First-principles data

the RPA on two polymorphs (on r2SCAN's orbitals) run on Sr2Nb2O7 (Fd-3m) finished: RPA total-energy difference with respect to the other phase (positive if this one is higher) = 85 meV/atom